Computed values

Q: What does BEEF-vdW on rev-vdW-DF2 geometries give for an ordered monolayer of the carboxylic acid C7H5F9O2 (R-COOH → RCOO* + H*, R = 1H,1H,2H,2H-perfluorohexyl, H* on a surface anion) on uncoated AlN(101̄0) substrate (packing density 3.24 molecules/nm², 1 per supercell) (remark: not checked against measurements)?
A: The reaction energy per molecule relative to the uncoated surface and gas-phase molecules (negative = favorable) is -4.90 eV.

Q: What does r2SCAN+rVV10//rev-vdW-DF2 give for the fragmentation of surface-bound SiI₂N(C(CH₃)(NCH(CH₃)₂))(CH(CH₃)₂) into the adsorbates N,N'-diisopropylacetamidinate and SiI₂ on the cobalt/silicon-terminated (110) face of CoSi₂ (iPr-amd: N,N'-diisopropylacetamidinate) (remark: not checked against measurements; an adsorbate has partly split)?
A: The ΔEr (each adsorbed species calculated separately) is -0.39 eV.

Task: estimate the DFT-r2SCAN result for the (Te_Si–Sb_Si) defect complex in diamond cubic Si (Fd3̄m, No. 227) (most stable geometry for each charge state).
Answer: lowest eigenvalue of the elastic dipole tensor in charge state +1, with the Fermi level at the VBM (positive for lattice expansion) 12.8 eV, second-largest principal value of the elastic dipole tensor Pij at q = +1 with the Fermi level at the valence band edge (positive sign for expansion) 12.8 eV and largest elastic dipole eigenvalue at charge +1, Fermi energy at the valence-band maximum (positive if the lattice expands) 18.5 eV

Task: estimate the rev-vdW-DF2 result for Cp2Ru on the clean ZrN(100) surface (molecular adsorption, coverage 0.73 nm⁻²) (remark: partly dissociated, with a bond stretched by over 18%).
Answer: shortest Ru-Zr bond length between adsorbate and surface 2.81 Å

Q: What does RPBE on r2SCAN geometries give for Ta substituted at the Nb position in non-crystalline NbN (site average) (remark: not checked against measurements; a learned potential made the glass)?
A: The energy of substitution with Ta and Nb chemical potentials taken from the bulk elements is 0.10 eV.

Task: estimate the r2SCAN+rVV10//rev-vdW-DF2 result for the reaction HCOOH* → HCO* + OH* on Rh(211) precovered with 1.7 (MeCp) per nm² (1.78 nm² cell) (remark: the same calculation in rev-vdW-DF2 missed its lab check on clean surfaces' barriers; the layer has a lower arrangement that the search missed; the slab's lower magnetic state isn't used).
Answer: activation energy from the adsorbed reactant 0.54 eV

Task: estimate the PBE0-D3(BJ)/SMD//B3LYP-D4 result for the formation of SiF(OSiH₃)₂(OC(O)(CH₃)) and SiH₃(OH) from CH₃COOH and SiF(OSiH₃)₃ in water (1 mol dm⁻³ in pure water, undissociated forms, no explicit solvent) (remark: checked against only a few measurements).
Answer: ΔG at 25 °C 32.9 kJ/mol

Task: estimate the optB88-vdW on rev-vdW-DF2 geometries result for an ordered monolayer of the thiol C11H25NS (R-SH → RS* + H*, R = 11-aminoundecyl, H* on a surface anion) on clean monoclinic HfO₂(001) (packing density 3.79 molecules/nm², 1 per supercell) (remark: not checked against measurements; the surface may rebuild to a lower form).
Answer: reaction energy per molecule relative to the uncoated surface and gas-phase molecules (negative = favorable) -2.91 eV

Q: What does G0W0@ωB97X-D3(BJ)//ωB97X-D3(BJ) give for gaseous Ir(acac)(C2H4) (name: (acetylacetonato)(ethylene)iridium) (remark: not checked against measurements)?
A: The binding energy of occupied level 7, counted from the highest, with levels of like energy grouped is 11.2 eV, the binding energy of occupied level 8, counted from the highest, with levels of like energy grouped is 11.8 eV, the binding energy of occupied level 9, counted from the highest, with levels of like energy grouped is 12.3 eV, the binding energy of occupied level 10, counted from the highest, with levels of like energy grouped is 12.9 eV, the binding energy of occupied level 11, counted from the highest, with levels of like energy grouped is 13.4 eV and the binding energy of occupied level 12, counted from the highest, with levels of like energy grouped is 13.9 eV.

Task: estimate the rev-vdW-DF2 result for Ru(chd)(CO)3 adsorbed on Ru(10-15) precovered with 5.9 O per nm² (1.69 nm² cell, chd: 1,3-cyclohexadiene) (remark: this method missed its lab check on clean surfaces; a ligand is bound by another atom than usual; the layer rearranges into a higher form than its reference, and a lower one may exist; an adsorbed state may be short-lived; the search may have missed a lower arrangement of the layer).
Answer: adsorption energy, with more negative values meaning stronger binding -2.53 eV

Q: What does r2SCAN ΔSCF on r2SCAN+rVV10 geometries give for a C atom (in C6H21HfN3O4Ta; bonded to 3 H and N; one of 6 alike) of the adsorbed product of the step Ta-O-H* + Hf(NMe2)4 → Ta-O-Hf(NMe2)3* + HNMe2 (earlier: TaCl5 binds at O-H and loses Cl as HCl, then H2O replaces the grafted group's Cl with OH, releasing HCl (four times)) on OH-terminated α-cristobalite SiO₂(101) bearing 4.9 single Si–OH groups per square nanometer (areal coverage of 0.61 per square nanometer) (remark: not checked against measurements; the product may have lower forms)?
A: The core-level C 1s binding-energy shift relative to C bonded to 3 H and N in gaseous Hf(NMe2)4, a mean over 8 such atoms is -0.31 eV, the initial-state part of the C 1s shift relative to C bonded to 3 H and N in gaseous Hf(NMe2)4, a mean over 8 such atoms is 0.58 eV and the ΔBE_final(C 1s) vs. gas-phase TDMAHf, C with 3 H and N neighbours, mean over 8 such atoms is -0.89 eV.

Task: estimate the transition-state theory with Eckart tunneling on PW6B95-D3(BJ)//ωB97X-D3(BJ) result for the gas-phase reaction TaCl₄I + HI → TaCl₃I₂ + HCl (remark: the same calculation in ωB97M-V missed its lab check on rates).
Answer: log10(k∞/cm³ molecule⁻¹ s⁻¹) at 100 °C -17.1, log10(k∞/cm³ molecule⁻¹ s⁻¹) at 200 °C -16.4, log10(k∞/cm³ molecule⁻¹ s⁻¹) at 300 °C -15.9 and log10(k∞/cm³ molecule⁻¹ s⁻¹) at 400 °C -15.5